First-principles data

1. CH3C(CH2)C(CH3)CH3* on Ru(0001): rev-vdW-DF2 shortest adsorbate-to-substrate C–Ru bond distance 2.18 Å, shortest adsorbate-to-substrate H–Ru bond distance 1.93 Å, r_max(C–C), adsorbate-internal bonds 1.52 Å, C–H bond length in the adsorbate 1.16 Å